Calculated properties

We ran CCSD(T)//ωB97X-D3(BJ) on the gas-phase ion-pair formation e⁻ + SnF4(CO) → SnF4⁻ + CO⁺ + e⁻ (remark: not checked against measurements) and found that its thermochemical threshold at 0 K is 11.90 eV. When the gas-phase dissociative ionization e⁻ + CoCp(OH2) → Co(OH2)⁺ + Cp + 2 e⁻ is calculated with CCSD(T)//ωB97X-D3(BJ) (remark: not checked against measurements; some of this molecule's thresholds have a large triples correction), the thermochemical threshold at 0 K is 10.04 eV. We ran B2GP-PLYP-D3(BJ)//ωB97X-D3(BJ) on the gas-phase ion-pair formation e⁻ + Si(OMe)3(dmae) → Si(OMe)2(dmae)⁺ + OCH3⁻ + e⁻ (dmae: 2-dimethylaminoethoxo) (remark: not checked against measurements) and found that its thermochemical threshold at 0 K is 7.41 eV. We ran r2SCAN-D4//ωB97X-D3(BJ) on the gas-phase ion-pair process e⁻ + Fe(CO)3(PF3) → Fe(CO)3⁺ + PF3⁻ + e⁻ (remark: not checked against measurements; a ground state's spin is unsure) and found that its thermochemical threshold at 0 K is 9.54 eV. When the gas-phase dissociative electron attachment e⁻ + Ir(Me-amd) → Ir⁻ + Me-amd (Me-amd: N,N'-dimethylacetamidinato) is calculated with CCSD(T)//ωB97X-D3(BJ) (remark: not checked against measurements), the thermochemical threshold at 0 K is 1.53 eV. When the gas-phase dissociative electron attachment e⁻ + Ti(NEt2)4 → Ti(NEt2)3 + NEt2⁻ is calculated with B2GP-PLYP-D3(BJ)//ωB97X-D3(BJ) (remark: not checked against measurements), the thermochemical threshold at 0 K is 2.92 eV. We ran PBE0-D3(BJ)//ωB97X-D3(BJ) on the gas-phase dissociative ionization e⁻ + W(CO)5(NMe3) → W(CO)5⁺ + NMe3 + 2 e⁻ (remark: not checked against measurements) and found that its thermochemical threshold at 0 K is 9.88 eV. When the gas-phase ion-pair formation e⁻ + CoCl2(NCMe) → CoCl(NCMe)⁺ + Cl⁻ + e⁻ (NCMe: acetonitrile) is calculated with CCSD(T)//ωB97X-D3(BJ) (remark: not checked against measurements), the thermochemical threshold at 0 K is 7.12 eV. When the dissociative attachment process e + ZrCl3(OAc) → Cl⁻ + ZrCl2(OAc) in the gas phase is calculated with CCSD(T)//ωB97X-D3(BJ) (remark: not checked against measurements), the thermochemical threshold at 0 K is 1.22 eV. We ran B2GP-PLYP-D3(BJ)//ωB97X-D3(BJ) on the gas-phase dissociative ionization e⁻ + NbF5(thf) → NbF5 + THF⁺ + 2 e⁻ (thf: tetrahydrofuran) (remark: not checked against measurements) and found that its thermochemical threshold at 0 K is 10.57 eV. We ran r2SCAN-D4//ωB97X-D3(BJ) on the gas-phase dissociative ionization e⁻ + BH(tBu)2 → B(tBu)2 + H⁺ + 2 e⁻ (remark: not checked against measurements) and found that its thermochemical threshold at 0 K is 17.77 eV. When the gas-phase dissociative ionization e⁻ + MnEt(CO)5 → Mn(CO)5⁺ + C2H5 + 2 e⁻ is calculated with B2GP-PLYP-D3(BJ)//ωB97X-D3(BJ) (remark: not checked against measurements), the thermochemical threshold at 0 K is 10.02 eV.